Relaxed structures from a DFT study of Si3H8 adsorbed on Co/Si-terminated CoSi(100) precovered with 13.7 Si per nm²

They can include metastable forms and reference structures, such as a clean host or a free molecule. Learned potentials proposed many of the starting structures, and made any amorphous part.

A slab (Co48H8Si67), relaxed in rev-vdW-DF2 with the first 48 atoms held:
123
Lattice="12.4992 0 0 -3.1248 9.3744 0 0 0 27.5" pbc="T T F"
Co 0 2.219 6
Co 6.25 2.219 6
Co 3.125 5.344 6
Co 9.374 5.344 6
Co 0 8.469 6
Co 6.25 8.469 6
Si 0.983 0 6.055
Si 7.232 0 6.055
Si 4.107 3.125 6.055
Si 10.357 3.125 6.055
Si 0.983 6.25 6.055
Si 7.232 6.25 6.055
Si 4.687 0.58 6.874
Si 10.937 0.58 6.874
Co 2.468 1.562 6.929
Co 8.718 1.562 6.929
Si 1.562 3.704 6.874
Si 7.812 3.704 6.874
Co -0.657 4.687 6.929
Co 5.593 4.687 6.929
Si -1.562 6.829 6.874
Si 4.687 6.829 6.874
Co 2.468 7.812 6.929
Co 8.718 7.812 6.929
Co 4.687 2.468 8.21
Co 10.937 2.468 8.21
Co 1.562 5.593 8.21
Co 7.812 5.593 8.21
Co -1.562 8.718 8.21
Co 4.687 8.718 8.21
Si 0.58 1.562 8.264
Si 6.829 1.562 8.264
Si 3.704 4.687 8.264
Si 9.954 4.687 8.264
Si 0.58 7.812 8.264
Si 6.829 7.812 8.264
Co 5.344 0 9.138
Co 11.594 0 9.138
Si 3.125 0.983 9.084
Si 9.374 0.983 9.084
Co 2.219 3.125 9.138
Co 8.469 3.125 9.138
Si 0 4.107 9.084
Si 6.25 4.107 9.084
Co -0.906 6.25 9.138
Co 5.344 6.25 9.138
Si 3.125 7.232 9.084
Si 9.374 7.232 9.084
Co 0.012 2.223 10.406
Co 6.267 2.219 10.405
Co 3.124 5.334 10.437
Co 9.372 5.335 10.434
Co -0.006 8.461 10.431
Co 6.243 8.455 10.429
Si 0.985 0.015 10.504
Si 7.237 0.011 10.506
Si 4.12 3.125 10.47
Si 10.363 3.135 10.482
Si 0.98 6.242 10.487
Si 7.231 6.24 10.478
Si 4.695 0.583 11.262
Si 10.939 0.589 11.262
Si 1.557 3.69 11.299
Si 7.809 3.679 11.303
Co -0.65 4.705 11.35
Co 5.609 4.697 11.349
Si 4.682 6.845 11.298
Si -1.573 6.857 11.292
Co 2.492 7.807 11.311
Co 8.736 7.8 11.307
Co 2.447 1.575 11.362
Co 8.695 1.571 11.373
Co 4.721 2.45 12.58
Co 10.963 2.465 12.588
Si 3.737 4.61 12.677
Co 1.525 5.503 12.655
Co 7.803 5.493 12.659
Si 0.611 7.762 12.73
Si 6.844 7.756 12.719
Co 4.72 8.742 12.727
Co -1.531 8.773 12.724
Si 0.594 1.607 12.847
Si 9.992 4.641 12.75
Si 6.853 1.586 12.857
Co 8.469 9.27 13.422
Si 3.238 0.922 13.453
Si 9.487 0.922 13.46
Co -0.963 6.298 13.493
Si 9.328 7.14 13.453
Si 3.079 7.184 13.464
Co 2.218 9.282 13.451
Si 6.185 4.035 13.589
Si -0.026 4.069 13.591
Co 5.288 6.282 13.55
Co 2.267 3.083 13.691
Co 8.475 3.107 13.721
Si 2.777 5.231 14.828
Si 8.379 5.223 14.917
Si -0.865 7.945 15.098
Si 0.447 0.124 15.205
Si 5.423 7.906 15.153
Si 3.547 9.365 15.267
Si 7.386 9.303 15.522
Si 9.725 2.205 15.62
Si 3.458 2.257 15.62
Si -1.866 5.799 15.62
Si 1.116 9.312 15.563
Si 7.423 2.215 15.69
Si 1.151 2.379 15.694
Si -0.875 3.636 15.809
Si 6.151 5.702 15.765
Si 5.46 3.501 15.922
H 1.002 6.246 17.06
H 8.408 7.203 17.619
H -1.159 8.882 18.092
H 9.331 5.135 18.504
Si 0.66 6.29 18.516
Si 9.198 6.607 18.744
H 0.383 4.891 18.971
Si -1.202 7.659 18.961
H 1.856 6.803 19.255
H 8.412 6.797 20.004
H -1.071 8.137 20.378

A slab (Co48H8Si67), relaxed in rev-vdW-DF2 with the first 48 atoms held:
123
Lattice="12.4992 0 0 -3.1248 9.3744 0 0 0 27.5" pbc="T T F"
Co 0 2.219 6
Co 6.25 2.219 6
Co 3.125 5.344 6
Co 9.374 5.344 6
Co 0 8.469 6
Co 6.25 8.469 6
Si 0.983 0 6.055
Si 7.232 0 6.055
Si 4.107 3.125 6.055
Si 10.357 3.125 6.055
Si 0.983 6.25 6.055
Si 7.232 6.25 6.055
Si 4.687 0.58 6.874
Si 10.937 0.58 6.874
Co 2.468 1.562 6.929
Co 8.718 1.562 6.929
Si 1.562 3.704 6.874
Si 7.812 3.704 6.874
Co -0.657 4.687 6.929
Co 5.593 4.687 6.929
Si -1.562 6.829 6.874
Si 4.687 6.829 6.874
Co 2.468 7.812 6.929
Co 8.718 7.812 6.929
Co 4.687 2.468 8.21
Co 10.937 2.468 8.21
Co 1.562 5.593 8.21
Co 7.812 5.593 8.21
Co -1.562 8.718 8.21
Co 4.687 8.718 8.21
Si 0.58 1.562 8.264
Si 6.829 1.562 8.264
Si 3.704 4.687 8.264
Si 9.954 4.687 8.264
Si 0.58 7.812 8.264
Si 6.829 7.812 8.264
Co 5.344 0 9.138
Co 11.594 0 9.138
Si 3.125 0.983 9.084
Si 9.374 0.983 9.084
Co 2.219 3.125 9.138
Co 8.469 3.125 9.138
Si 0 4.107 9.084
Si 6.25 4.107 9.084
Co -0.906 6.25 9.138
Co 5.344 6.25 9.138
Si 3.125 7.232 9.084
Si 9.374 7.232 9.084
Co 0.012 2.221 10.407
Co 6.267 2.22 10.405
Co 3.124 5.335 10.437
Co 9.372 5.335 10.434
Co -0.005 8.461 10.432
Co 6.243 8.455 10.428
Si 0.986 0.013 10.506
Si 7.237 0.012 10.504
Si 4.12 3.126 10.471
Si 10.363 3.135 10.482
Si 0.98 6.244 10.486
Si 7.231 6.239 10.478
Si 4.696 0.583 11.263
Si 10.938 0.589 11.26
Si 1.558 3.691 11.296
Si 7.808 3.679 11.304
Co -0.65 4.705 11.349
Si 4.681 6.845 11.296
Si -1.572 6.857 11.295
Co 2.491 7.808 11.312
Co 8.738 7.797 11.307
Co 2.449 1.576 11.361
Co 8.696 1.572 11.372
Co 5.607 4.697 11.351
Co 4.723 2.451 12.581
Co 10.963 2.465 12.59
Si 3.738 4.616 12.686
Co 1.524 5.504 12.653
Co 7.804 5.493 12.659
Si 0.61 7.763 12.736
Si 6.845 7.755 12.715
Co 4.72 8.742 12.72
Co -1.529 8.776 12.731
Si 0.595 1.61 12.839
Si 9.993 4.641 12.751
Si 6.854 1.586 12.861
Co 8.47 9.269 13.414
Si 3.241 0.922 13.452
Si 9.484 0.921 13.456
Co -0.961 6.297 13.498
Co 5.286 6.284 13.548
Si 9.331 7.138 13.455
Si 3.082 7.182 13.463
Co 2.22 9.281 13.455
Si 6.186 4.035 13.591
Si -0.027 4.07 13.587
Co 2.269 3.087 13.685
Co 8.478 3.109 13.722
Si 2.724 5.231 14.832
Si 8.384 5.227 14.919
Si -0.854 7.92 15.131
Si 5.421 7.915 15.14
Si 0.472 0.118 15.173
Si 3.544 9.37 15.278
Si 7.393 9.302 15.508
Si 9.732 2.203 15.615
Si 3.466 2.263 15.613
Si -1.859 5.789 15.636
Si 1.121 9.314 15.565
Si 7.429 2.218 15.693
Si 1.159 2.376 15.68
Si -0.865 3.631 15.809
Si 6.151 5.709 15.755
Si 5.468 3.507 15.929
H 8.396 6.994 17.473
H 5.489 9.244 18.099
H -1.597 9.326 18.341
H -0.431 1.385 18.404
Si 8.191 7.663 18.799
Si 0.206 0.172 19.008
H 5.041 7.054 19.06
Si 5.938 8.247 19.122
H 8.577 6.671 19.856
H 0.446 0.451 20.457
H 5.803 8.88 20.471

A slab (Co48H8Si67), relaxed in rev-vdW-DF2 with the first 48 atoms held:
123
Lattice="12.4992 0 0 -3.1248 9.3744 0 0 0 27.5" pbc="T T F"
Co 0 2.219 6
Co 6.25 2.219 6
Co 3.125 5.344 6
Co 9.374 5.344 6
Co 0 8.469 6
Co 6.25 8.469 6
Si 0.983 0 6.055
Si 7.232 0 6.055
Si 4.107 3.125 6.055
Si 10.357 3.125 6.055
Si 0.983 6.25 6.055
Si 7.232 6.25 6.055
Si 4.687 0.58 6.874
Si 10.937 0.58 6.874
Co 2.468 1.562 6.929
Co 8.718 1.562 6.929
Si 1.562 3.704 6.874
Si 7.812 3.704 6.874
Co -0.657 4.687 6.929
Co 5.593 4.687 6.929
Si -1.562 6.829 6.874
Si 4.687 6.829 6.874
Co 2.468 7.812 6.929
Co 8.718 7.812 6.929
Co 4.687 2.468 8.21
Co 10.937 2.468 8.21
Co 1.562 5.593 8.21
Co 7.812 5.593 8.21
Co -1.562 8.718 8.21
Co 4.687 8.718 8.21
Si 0.58 1.562 8.264
Si 6.829 1.562 8.264
Si 3.704 4.687 8.264
Si 9.954 4.687 8.264
Si 0.58 7.812 8.264
Si 6.829 7.812 8.264
Co 5.344 0 9.138
Co 11.594 0 9.138
Si 3.125 0.983 9.084
Si 9.374 0.983 9.084
Co 2.219 3.125 9.138
Co 8.469 3.125 9.138
Si 0 4.107 9.084
Si 6.25 4.107 9.084
Co -0.906 6.25 9.138
Co 5.344 6.25 9.138
Si 3.125 7.232 9.084
Si 9.374 7.232 9.084
Co 0.012 2.222 10.406
Co 6.267 2.219 10.406
Co 3.123 5.334 10.437
Co 9.372 5.336 10.434
Co -0.006 8.46 10.431
Co 6.243 8.455 10.429
Si 0.985 0.015 10.504
Si 7.237 0.011 10.505
Si 4.12 3.124 10.47
Si 10.363 3.135 10.481
Si 0.98 6.242 10.488
Si 7.232 6.24 10.478
Si 4.694 0.583 11.261
Si 10.94 0.588 11.263
Si 1.556 3.69 11.298
Si 7.81 3.679 11.304
Co -0.651 4.705 11.35
Co 5.61 4.696 11.349
Si 4.682 6.845 11.297
Si -1.573 6.855 11.294
Co 2.491 7.807 11.311
Co 8.737 7.801 11.309
Co 2.446 1.576 11.361
Co 8.695 1.571 11.374
Co 4.72 2.451 12.581
Co 10.963 2.465 12.587
Si 3.737 4.609 12.673
Co 1.525 5.503 12.657
Co 7.803 5.493 12.66
Si 0.608 7.761 12.732
Si 6.844 7.758 12.718
Co 4.72 8.743 12.728
Co -1.532 8.772 12.723
Si 0.593 1.607 12.846
Si 9.992 4.641 12.753
Si 6.853 1.587 12.857
Si 3.234 0.922 13.449
Co 2.216 9.284 13.448
Co 8.47 9.27 13.426
Si 9.489 0.922 13.461
Co -0.966 6.297 13.499
Co 5.288 6.283 13.545
Si 9.329 7.139 13.455
Si 3.078 7.186 13.463
Si 6.185 4.035 13.589
Si -0.026 4.067 13.589
Co 2.266 3.084 13.692
Co 8.476 3.107 13.723
Si 2.792 5.231 14.825
Si 8.376 5.224 14.92
Si -0.872 7.945 15.104
Si 5.421 7.908 15.145
Si 0.442 0.13 15.214
Si 3.546 9.364 15.265
Si 7.385 9.3 15.529
Si 9.725 2.204 15.619
Si 3.456 2.258 15.618
Si -1.875 5.807 15.639
Si 1.114 9.314 15.55
Si 7.423 2.214 15.69
Si 1.149 2.387 15.697
Si -0.88 3.645 15.806
Si 6.144 5.699 15.755
Si 5.459 3.499 15.924
H 0.955 6.319 16.915
H -1.046 8.936 18.234
H 4.106 7.345 18.294
Si 1.047 6.491 18.401
H 3.847 4.957 18.674
H 4.283 0.274 18.965
H 0.256 5.383 19.028
Si 3.304 6.308 19.015
Si 0.14 8.559 19.066
H 3.456 6.528 20.486
H -0.297 8.458 20.493

A slab (Co48H8Si67), relaxed in rev-vdW-DF2 with the first 48 atoms held:
123
Lattice="12.4992 0 0 -3.1248 9.3744 0 0 0 27.5" pbc="T T F"
Co 0 2.219 6
Co 6.25 2.219 6
Co 3.125 5.344 6
Co 9.374 5.344 6
Co 0 8.469 6
Co 6.25 8.469 6
Si 0.983 0 6.055
Si 7.232 0 6.055
Si 4.107 3.125 6.055
Si 10.357 3.125 6.055
Si 0.983 6.25 6.055
Si 7.232 6.25 6.055
Si 4.687 0.58 6.874
Si 10.937 0.58 6.874
Co 2.468 1.562 6.929
Co 8.718 1.562 6.929
Si 1.562 3.704 6.874
Si 7.812 3.704 6.874
Co -0.657 4.687 6.929
Co 5.593 4.687 6.929
Si -1.562 6.829 6.874
Si 4.687 6.829 6.874
Co 2.468 7.812 6.929
Co 8.718 7.812 6.929
Co 4.687 2.468 8.21
Co 10.937 2.468 8.21
Co 1.562 5.593 8.21
Co 7.812 5.593 8.21
Co -1.562 8.718 8.21
Co 4.687 8.718 8.21
Si 0.58 1.562 8.264
Si 6.829 1.562 8.264
Si 3.704 4.687 8.264
Si 9.954 4.687 8.264
Si 0.58 7.812 8.264
Si 6.829 7.812 8.264
Co 5.344 0 9.138
Co 11.594 0 9.138
Si 3.125 0.983 9.084
Si 9.374 0.983 9.084
Co 2.219 3.125 9.138
Co 8.469 3.125 9.138
Si 0 4.107 9.084
Si 6.25 4.107 9.084
Co -0.906 6.25 9.138
Co 5.344 6.25 9.138
Si 3.125 7.232 9.084
Si 9.374 7.232 9.084
Co 0.012 2.221 10.406
Co 6.267 2.22 10.405
Co 3.124 5.335 10.438
Co 9.372 5.336 10.433
Co -0.005 8.461 10.432
Co 6.243 8.455 10.428
Si 0.986 0.014 10.506
Si 7.237 0.011 10.504
Si 4.119 3.126 10.472
Si 10.363 3.135 10.481
Si 0.98 6.243 10.487
Si 7.231 6.239 10.478
Si 4.696 0.583 11.263
Si 10.939 0.589 11.26
Si 1.557 3.69 11.298
Si 7.808 3.68 11.303
Co -0.65 4.704 11.348
Si 4.681 6.845 11.297
Si -1.572 6.856 11.293
Co 2.491 7.807 11.312
Co 8.738 7.798 11.307
Co 2.448 1.575 11.362
Co 8.695 1.572 11.369
Co 5.606 4.698 11.352
Co 4.722 2.451 12.582
Co 10.963 2.466 12.589
Si 3.737 4.615 12.689
Si 9.994 4.642 12.749
Co 1.523 5.501 12.655
Co 7.805 5.494 12.658
Si 0.612 7.763 12.734
Si 6.844 7.755 12.717
Co 4.72 8.742 12.722
Co -1.528 8.775 12.729
Si 0.595 1.61 12.842
Si 6.854 1.587 12.859
Co 8.47 9.27 13.414
Si 3.241 0.921 13.453
Si 9.483 0.922 13.45
Co -0.96 6.296 13.493
Si 9.331 7.14 13.455
Si 3.083 7.18 13.464
Co 2.221 9.28 13.454
Si 6.188 4.037 13.589
Si -0.03 4.068 13.594
Co 5.287 6.285 13.553
Co 2.268 3.085 13.69
Co 8.477 3.112 13.717
Si 2.719 5.229 14.834
Si 8.385 5.228 14.917
Si -0.854 7.923 15.121
Si 0.465 0.115 15.182
Si 5.424 7.911 15.153
Si 3.549 9.372 15.273
Si 7.389 9.309 15.503
Si 9.736 2.215 15.598
Si 3.466 2.26 15.613
Si -1.855 5.787 15.624
Si 1.123 9.312 15.565
Si 7.434 2.219 15.694
Si 1.16 2.368 15.689
Si -0.857 3.632 15.824
Si 6.156 5.709 15.767
Si 5.47 3.505 15.919
H 8.405 7.056 17.466
H 1.844 0.051 18.078
H 5.871 9.346 18.437
H 10.942 1.427 18.556
Si 8.621 7.701 18.802
H -0.7 7.197 18.86
Si 10.323 0.176 19.098
Si -1.634 8.347 19.055
H 8.298 6.673 19.846
H -1.444 8.895 20.433
H 10.094 0.376 20.563

A slab (Co48H8Si67), relaxed in rev-vdW-DF2 with the first 48 atoms held:
123
Lattice="12.4992 0 0 -3.1248 9.3744 0 0 0 27.5" pbc="T T F"
Co 0 2.219 6
Co 6.25 2.219 6
Co 3.125 5.344 6
Co 9.374 5.344 6
Co 0 8.469 6
Co 6.25 8.469 6
Si 0.983 0 6.055
Si 7.232 0 6.055
Si 4.107 3.125 6.055
Si 10.357 3.125 6.055
Si 0.983 6.25 6.055
Si 7.232 6.25 6.055
Si 4.687 0.58 6.874
Si 10.937 0.58 6.874
Co 2.468 1.562 6.929
Co 8.718 1.562 6.929
Si 1.562 3.704 6.874
Si 7.812 3.704 6.874
Co -0.657 4.687 6.929
Co 5.593 4.687 6.929
Si -1.562 6.829 6.874
Si 4.687 6.829 6.874
Co 2.468 7.812 6.929
Co 8.718 7.812 6.929
Co 4.687 2.468 8.21
Co 10.937 2.468 8.21
Co 1.562 5.593 8.21
Co 7.812 5.593 8.21
Co -1.562 8.718 8.21
Co 4.687 8.718 8.21
Si 0.58 1.562 8.264
Si 6.829 1.562 8.264
Si 3.704 4.687 8.264
Si 9.954 4.687 8.264
Si 0.58 7.812 8.264
Si 6.829 7.812 8.264
Co 5.344 0 9.138
Co 11.594 0 9.138
Si 3.125 0.983 9.084
Si 9.374 0.983 9.084
Co 2.219 3.125 9.138
Co 8.469 3.125 9.138
Si 0 4.107 9.084
Si 6.25 4.107 9.084
Co -0.906 6.25 9.138
Co 5.344 6.25 9.138
Si 3.125 7.232 9.084
Si 9.374 7.232 9.084
Co 0.011 2.221 10.405
Co 6.266 2.22 10.407
Co 3.124 5.334 10.437
Co 9.373 5.336 10.433
Co -0.006 8.46 10.431
Co 6.242 8.456 10.43
Si 0.985 0.014 10.504
Si 7.237 0.011 10.507
Si 4.12 3.124 10.472
Si 10.363 3.135 10.48
Si 0.98 6.242 10.486
Si 7.232 6.241 10.477
Si 4.694 0.584 11.262
Si 10.94 0.588 11.262
Si 1.556 3.688 11.297
Si 7.811 3.681 11.302
Co -0.651 4.705 11.348
Si 4.682 6.847 11.299
Si -1.572 6.855 11.293
Co 2.492 7.807 11.311
Co 8.737 7.801 11.309
Co 2.447 1.574 11.359
Co 8.696 1.572 11.373
Co 5.609 4.698 11.35
Co 4.721 2.45 12.59
Co 10.962 2.465 12.586
Si 3.736 4.612 12.675
Co 1.523 5.502 12.653
Co 7.808 5.497 12.655
Si 0.608 7.759 12.731
Si 6.844 7.759 12.72
Co 4.719 8.747 12.733
Co -1.533 8.771 12.724
Si 0.592 1.607 12.842
Si 9.994 4.642 12.752
Si 6.855 1.588 12.856
Si 3.233 0.917 13.449
Co 2.216 9.281 13.448
Co 8.471 9.27 13.425
Si 9.489 0.923 13.46
Co -0.965 6.296 13.499
Co 5.289 6.286 13.549
Si 9.329 7.14 13.457
Si 3.079 7.18 13.464
Si 6.192 4.045 13.577
Si -0.027 4.066 13.588
Co 2.262 3.082 13.685
Co 8.478 3.111 13.719
Si 2.764 5.223 14.824
Si 8.373 5.228 14.919
Si -0.864 7.937 15.113
Si 0.448 0.124 15.21
Si 5.429 7.904 15.154
Si 3.567 9.37 15.24
Si 7.39 9.302 15.528
Si 9.73 2.206 15.616
Si 3.453 2.254 15.605
Si -1.872 5.801 15.635
Si 1.123 9.309 15.555
Si 7.429 2.218 15.686
Si 1.149 2.381 15.694
Si -0.874 3.644 15.809
Si 6.141 5.698 15.773
Si 5.455 3.495 15.885
H 0.86 6.098 17.281
H 3.022 7.047 17.861
H -0.56 9.091 18.213
Si 1.648 6.752 18.372
H 6.559 0.731 18.503
H 4.759 2.351 18.486
Si 0.598 8.735 19.098
Si 5.281 1.125 19.174
H 1.763 5.784 19.507
H 0.042 8.528 20.475
H 5.595 1.496 20.589
